Calculated properties

aqueous Si-N bond scission in Si(OSiH3)(NH2)2-NHSiH3, a silicon oxynitride cluster, by 2 HF, with 3 extra water molecules treated explicitly, 1 mol L⁻¹ preassembled etchant, via an associative pathway
functional: ωB97M-V/SMD//B3LYP-D4
remark: this method missed its lab check; probably overstates the barrier, as another protonated group would leave first; another path, with a much lower barrier, may be taken instead; ωB97M-V's Si-N barriers are far below those from measured etch rates
gas-phase electronic contribution to the activation free energy at 25 °C: 54.1 kJ/mol
implicit solvation contribution to the free energy barrier at 25 °C: -32.6 kJ/mol
zero-point energy contribution to the Gibbs free energy of activation at 25 °C: -3.5 kJ/mol
ΔH_therm contribution to ΔG‡(25 °C): -6.7 kJ/mol
-TΔS term in the Gibbs free energy barrier at 25 °C: 13.8 kJ/mol

tetragonal perovskite PbTiO3, K dopant on a Ti site
functional: r2SCAN with HSE06 band edges
remark: a further charge may be stable
most positive thermodynamically stable charge state: -1 e
lowest thermodynamically stable charge state: -3 e

zinc-blende GaP (F-43m), P on Ga's site, net spin 1 μB at charge +1 and 0 μB at charge 0
functional: HISS
remark: the carrier changes its orbital on the way; one vibration describes it poorly; from an extrapolated curve; such barriers missed their lab check, and real ones can be far lower
classical hole capture barrier at charge 0 from the configuration coordinate diagram: 0.00 eV

alpha-quartz SiO2 (P3221), As on Si's site next to Zr on Si's site, net spin 0 μB at charge +1 and 1 μB at charge 0
functional: HISS
remark: one charge is never the lowest (negative U); one vibration describes it poorly; such values missed their lab check
SHR in charge state +1, from the geometry of charge state 0: 130
effective phonon energy at charge +1, +1/0 configuration coordinate: 24 meV
SHR in charge state 0, from the geometry of charge state +1: 100
effective phonon energy at charge 0, +1/0 configuration coordinate: 27 meV
emission linewidth at 0 K for hole capture by the 0 charge state: 0.68 eV

4H-SiC, Cl dopant on a C site (Cl_C), 4H structure, h site of the C sublattice, defect charge -1, 1 × 10^20 defects per cm³, scattering by free carriers omitted, mean over directions
functional: PBEsol (partly with r2SCAN force constants) + T-matrix and Boltzmann transport
remark: the same calculation in r2SCAN missed its lab check on dopants that give free carriers; the defect's scattering is probably a little low; from a small supercell, whose images affect the defect strongly
κph at T = 200 K: 336 W/(m K)
κph at T = 400 K: 134 W/(m K)
κph at T = 600 K: 89.9 W/(m K)

Cl on O's site in amorphous In-Ga-Zn oxide (In:Ga:Zn = 3:2:1), at an O site originally bonded to Ga at 1.88 Å, Ga at 1.89 Å, In at 2.25 Å, In at 2.29 Å
functional: HISS
remark: a learned potential made the glass; not checked against measurements; one site in one model; includes a lasting rearrangement of the glass
reaction energy Er for occupying the vacant O site from ½Cl2 (charge state going from 0 to +1, electron chemical potential at the CBM, negative if downhill): -1.70 eV
reaction energy Er for occupying the vacant O site from ½Cl2 (charge state going from +2 to +1, electron chemical potential at the CBM, negative if downhill): -2.91 eV

B1 MgO, pair made of a B dopant on a Mg site and a Ga dopant on a Mg site (B_Mg–Ga_Mg), net charge 0 e
functional: DFT (r2SCAN)
q_Bader(O) averaged over 2 atoms 3.3 Å from the defect center: -1.56 e
Bader partial charge q on one oxygen atom lying 3.6 Å from the defect center: -1.64 e
Bader partial charge q on one oxygen atom lying 3.7 Å from the defect center: -1.64 e

non-crystalline In-Zn oxide of metal composition In:Zn = 5:1, O atom (bonded to 4 In; 2.95 Å from the defect) at an O vacancy holding two H (charge 0; as two H on metals; the missing O was bonded to 3 In; nearest metals In at 1.8 Å, In at 2.2 Å, In at 2.3 Å, In at 3.1 Å and In at 3.3 Å)
functional: DFT (r2SCAN)
remark: not checked against measurements; a learned potential made the glass; includes a lasting rearrangement of the glass; with the core hole its sign may differ
initial-state ΔBE(O 1s) vs. the O mean in the defect-free film: 0.19 eV
defect-induced initial-state shift in the O 1s binding energy of the same atom: 0.03 eV

β-Si3N4(0001) slab with 6.0 NH2 and 6.0 NH surface sites per nm², reaction N-AlMeCl* + N2H4 → N-AlCl(NHNH2)* + CH4 (co-reactant's ligand exchange; following N-H* + AlMe2Cl → N-AlMeCl* + CH4; the grafted Al is bonded to one N and two NH2 of the surface), 1.50 nm² surface cell
functional: rev-vdW-DF2//r2SCAN+rVV10
remark: not checked against measurements
adsorption energy E_ads of the reactant (negative = exothermic): -0.53 eV
overall reaction energy ΔE (isolated reactants → isolated products): -0.69 eV
E(separated products) − E(separated reactants) at the best site found: -1.06 eV
ΔE (separated reactants → adsorbed products, before desorption): -0.84 eV
energy change on desorption of the product molecule (adsorbed → gas): 0.15 eV

a free-standing (101) film of 12 cation layers cut from polar orthorhombic (Pca21) ZrO2, polar axis c, with 1 × (F⁻ added on the positive face and O replaced by F on the negative face) per 37 Å² cell
functional: one-shot HSE06 on r2SCAN+rVV10 orbitals and geometries
remark: not checked against measurements; rough, as the bare film leaves this phase
ΔE per added surface charge pair vs. the bare slab (HF consumed, H2O released, ΔE < 0 is favorable): -2.908 eV

clean (10-10) surface of wurtzite ZnO, surface O atom (bonded to 2 Zn, and to Si of the adsorbate; level with the adsorbate-free surface's top heavy atom) beside reacted SiH4 (split into SiH3 (on O) and H (on Zn)), surface concentration Γ = 0.75 nm⁻²
functional: r2SCAN ΔSCF on r2SCAN+rVV10 geometries
remark: its lab check passed, but had no case like this; other products may be lower
O 1s BE (vs. E_vac of the adsorbate-free surface, one-point calibration to experiment): 536.64 eV
XPS chemical shift of O 1s from the substrate component: 1.17 eV
O 1s core-level shift excluding final-state screening, relative to the same line of the substrate: 0.53 eV
ΔBE_final(O 1s) vs. substrate peak: 0.64 eV

the gas-phase dissociative ionization e⁻ + Ru(PF3)5 → Ru(PF3)4 + PF3⁺ + 2 e⁻
functional: r2SCAN-D4//ωB97X-D3(BJ)
remark: not checked against measurements
thermochemical threshold at 0 K: 12.93 eV

sinoite (Si2N2O), Sc dopant on a Si site (Sc_Si), μ_tot(q = 0) = 1 μB, μ_tot(q = -1) = 0 μB
functional: HISS
generalised configuration coordinate offset ΔQ between the 0 and -1 charge states: 2.06 amu^½ Å
maximum ionic displacement between the 0 and -1 charge states: 0.23 Å

single Hf adatom at a close-packed step of V(110)
functional: transition-state theory on PBEsol
remark: the same calculation in r2SCAN+rVV10 missed its lab check on barriers
single-path rate of terrace migration by hopping at 25 °C: 2.6e+10 s⁻¹
single-path rate of terrace migration by hopping at 100 °C: 5.8e+10 s⁻¹

Co(CH2CHCH2)(CO)3(ad) → Co(CH2CHCH)(CO)3(ad) + H(ad) on Co/Si-terminated CoSi(100) precovered with N(CH3)2 at 2.6 × 10¹⁴ cm⁻², 1.56 nm² surface supercell
functional: harmonic transition-state theory on optB88-vdW//rev-vdW-DF2
remark: the same calculation in rev-vdW-DF2 missed its lab check on clean surfaces' barriers; an adsorbed state may be short-lived; may be too fast, as any rise to the separated fragments isn't counted
log10 of the forward rate constant in s⁻¹ at 200 °C: 10.3
log10 of the forward rate constant in s⁻¹ at 300 °C: 10.9
log10 of the forward rate constant in s⁻¹ at 400 °C: 11.3

an extra Sn atom in amorphous Zr41Si11N48, relaxed from the largest voids, mean over sites
functional: RPBE on r2SCAN geometries
remark: not checked against measurements; a learned potential made the glass
dissolution energy relative to bulk Sn: 1.37 eV

wurtzite AlN:Si with 6.25% cation-site substitution and 2.08% of cation sites vacant for charge compensation, (0001) film with εxx = εyy = +2% in the film plane, one Al44Si3N48 SQS supercell, all dipoles reversed together via the layered hexagonal structure
functional: HSE06 on r2SCAN+rVV10 geometries
theoretical Eg (at the transition state): 4.59 eV

elementary step Mo(acac)3* → Mo(CH3C(O)CC(CH3)O)(acac)2* + H* on Mo(110) with 4.6 CH3 nm⁻² preadsorbed, 1.75 nm² cell, acac: acetylacetonate
functional: harmonic transition-state theory on RPBE//rev-vdW-DF2
remark: may be too fast, as any rise to the separated fragments isn't counted; the reactant is unbound in this method, so this means little
log10 of the forward rate constant in s⁻¹ at 200 °C: 6.2
log10 of the forward rate constant in s⁻¹ at 300 °C: 7.5
log10 of the forward rate constant in s⁻¹ at 400 °C: 8.3

Ta-decorated Σ7(321)/[-111] STGB in fcc-Rh, occupying Rh lattice sites, 3.7 solutes per nm²
functional: LAK + Landauer transport
remark: the same calculation in r2SCAN missed its lab check on pure metals' clean boundaries; may not be converged
ΔγGB (specific resistance change from the clean GB): 0.132 fΩ m²
RA product: 0.627 fΩ m²
mean electron reflection probability: 59.3 %
specific Landauer conductance (per unit area): 0.9464 ×10¹⁵ S/m²

cubic NiSi2 (Fm-3m), Al interstitial (Al_i)
functional: PBEsol on r2SCAN geometries
remark: not checked against measurements; it pushes an atom of Si off its site
dissolution energy of Al, referenced to bulk Al: 3.17 eV

bare, unpassivated (110) InP, surface P atom (bonded to 3 In, and to O of the adsorbate; 0.1 Å below the adsorbate-free surface's top heavy atom) beside adsorbed atomic O, surface concentration Γ = 0.68 nm⁻²
functional: HSE06 ΔSCF on r2SCAN+rVV10 geometries
remark: its lab check passed, but had no case like this
P 2p3/2 BE (vs. E_vac of the adsorbate-free surface, one-point calibration to experiment): 134.59 eV
XPS chemical shift of P 2p3/2 from the substrate component: 1.25 eV

Ge4SeS3 (P-1), Sb on Ge's site, an ordered alloy, on the 2i site with 3 S neighbours at a mean 2.44 Å
functional: r2SCAN+rVV10
dNN(Sb–S) at q = -1: 2.56 Å
magnitude of the Sb displacement from its lattice site for defect charge -1: 0.74 Å

alpha-Al2O3, pair made of a C dopant on an Al site and a La dopant on an Al site (C_Al–La_Al), charge 0, spin 1/2, about C1 symmetry, nucleus: Al with 6 O at 1.83 to 1.98 Å, 2.67 Å from the atom with the most spin
functional: hybrid DFT (HSE06)
remark: the isotropic part lacks core polarization
isotropic ²⁷Al HFCC: 27.4 MHz
²⁷Al dipolar hyperfine coupling b (A∥ = a_iso + 2b): 2.21 MHz

the reactant complex of the gas-phase ligand exchange SiH3N(CH3)2 + SnCl4 → SiH2ClN(CH3)2 + SnHCl3, singlet
functional: ωB97X-D3(BJ)
r(Sn–H) for the bond made in the reaction: 3.32 Å
Sn-H Mayer bond order (bond formed by the reaction): 0.00

gas-phase dissociative ionization e⁻ + NbCl5(NMe3) → NbCl5 + NMe3⁺ + 2 e⁻
functional: PBE0-D3(BJ)//ωB97X-D3(BJ)
remark: not checked against measurements
thermochemical threshold at 0 K: 8.45 eV

the gas-phase ligand exchange CoCl2 + Si2H6 → CoHCl + SiH3SiH2Cl
functional: transition-state theory with Eckart tunneling on CCSD(T)//ωB97X-D3(BJ)
remark: not checked against measurements; its basis overbinds saddles with such heavy atoms, so the barrier is probably too low
log10 of the high-pressure-limit rate constant (cm³ molecule⁻¹ s⁻¹) at 100 °C: -20.8
log10 of the high-pressure-limit rate constant (cm³ molecule⁻¹ s⁻¹) at 200 °C: -19.2
log10 of the high-pressure-limit rate constant (cm³ molecule⁻¹ s⁻¹) at 300 °C: -18.2
log10 of the high-pressure-limit rate constant (cm³ molecule⁻¹ s⁻¹) at 400 °C: -17.4

non-crystalline In-Zn oxide of metal composition In:Zn = 2:1, In atom (bonded to 5 O; to 6 O without the defect; 2.48 Å from the defect) at an O vacancy holding one H (charge -1; as H on metal; the missing O was bonded to 3 In; nearest metals In at 1.7 Å, In at 2.3 Å, In at 2.5 Å, In at 3.0 Å and In at 3.0 Å)
functional: LAK on r2SCAN geometries
remark: such values missed their lab check, which had only other elements; a learned potential made the glass; the structure isn't a minimum in HSE06; it may ionize in a larger cell; metals trap two of the electrons, and in HSE06 such forms are almost never as stable as charge +1
¹¹⁵In quadrupole coupling C_Q (eQV_zz/h): -299 MHz

hydrogen adatom on Si-terminated IrSi(011) (lattice axes b < a < c) bearing 5.7 preadsorbed F atoms per square nanometre, 1.57 nm² surface supercell
functional: rev-vdW-DF2
remark: the surface itself rearranges; an adsorbed state may be short-lived; the layer has a lower arrangement that the search missed
adsorbate net charge from Bader charge analysis: -0.02 e
Δφ on adsorption: -0.02 eV
upper end of the adsorbate's harmonic vibrational spectrum: 2168 1/cm

RuAl(110) (Al/Ru-terminated) with an acac adlayer, 1.77 nm² cell, acac: acetylacetonate
functional: optB88-vdW//rev-vdW-DF2
remark: not checked against measurements; the surface itself rearranges; a forced packing, past saturation
E_f/adsorbate (mean) at 4.5 per nm², gas references CH4, H2O and H2: 4.82 eV

zinc-blende CdTe (F-43m), Pd on Cd's site, with the pure elements as reservoirs
functional: hybrid DFT (HSE06)
remark: a hybrid suits this metal reservoir poorly; not checked against measurements
defect formation energy with EF halfway between the VBM and CBM: 1.63 eV
lowest-formation-energy charge state at midgap: -1 e
charge-state +1 formation energy (EF at the VB maximum): 1.55 eV
charge-state 0 formation energy (EF at the VB maximum): 1.68 eV
charge-state -1 formation energy (EF at the VB maximum): 2.42 eV
charge-state -2 formation energy (EF at the VB maximum): 3.98 eV

polar orthorhombic (Pca21) ZrO2 with Ge on 3.12% of the cation sites and Sn on 3.12% of the cation sites, stress-free, one quasi-random Zr30GeSnO64 cell, lowest unconstrained path found for polarization reversal in 32 formula units
functional: HSE06 on r2SCAN+rVV10 geometries
theoretical Eg (at the transition state): 5.58 eV

bare Ir(111), ordered monolayer of the alkyne C12H5F17 (R-C≡CH → RCC* + ½ H2, R = 1H,1H,2H,2H-perfluorodecyl), 2.24 molecules per nm², 1 per cell
functional: r2SCAN+rVV10 on rev-vdW-DF2 geometries
remark: this kind of calculation missed its lab check; such changes were mostly too negative
work function shift ΔΦ on coating: -0.51 eV